reaction MoCl5(g) → Mo(s) + 5/2 Cl2(g) | optB88-vdW//rev-vdW-DF2 (remark: this method missed its lab check, putting depositions too far uphill) | ΔE_elec of reaction 5.21 eV | reaction free energy at 200 °C with each gas at 1 bar 4.32 eV | reaction free energy at 300 °C with each gas at 1 bar 4.14 eV | reaction free energy at 400 °C with each gas at 1 bar 3.98 eV
reaction Rh(Me-amd)(CO)2(g) + 2 (CH3)2NNH2(g) → Rh(s) + 2 CH3NCH2(g) + 4 HCN(g) + 2 CO(g) + 11/2 H2(g), Me-amd: N,N'-dimethylacetamidinate | optB88-vdW//rev-vdW-DF2 (remark: this method missed its lab check, putting depositions too far uphill) | ΔE_elec of reaction 8.14 eV | reaction free energy at 200 °C with each gas at 1 bar -0.58 eV | reaction free energy at 300 °C with each gas at 1 bar -2.04 eV | reaction free energy at 400 °C with each gas at 1 bar -3.52 eV
reaction RuO4(g) + 1/3 (CH3)3CNH2(g) → Ru(s) + 4/3 CO2(g) + 1/3 NH3(g) + 4/3 H2O(g) | rev-vdW-DF2 (remark: this method missed its lab check, putting depositions too far uphill) | ΔE_elec of reaction -4.63 eV | reaction free energy at 200 °C with each gas at 1 bar -5.80 eV | reaction free energy at 300 °C with each gas at 1 bar -6.05 eV | reaction free energy at 400 °C with each gas at 1 bar -6.29 eV
reaction Nb(N(CH3)2)5(g) + 2 SiH4(g) → NbSi2(s) + 5 CH3NCH2(g) + 13/2 H2(g) | RPBE//rev-vdW-DF2 (remark: this method missed its lab check, putting depositions too far uphill) | ΔE_elec of reaction 3.14 eV | reaction free energy at 200 °C with each gas at 1 bar -3.49 eV | reaction free energy at 300 °C with each gas at 1 bar -4.66 eV | reaction free energy at 400 °C with each gas at 1 bar -5.85 eV